We ran hybrid DFT (HSE06) on Sr3Fe2TiO9 in P-3m1 and found that its magnitude of the largest Fe magnetic moment within atomic spheres is 3.52 μ_B.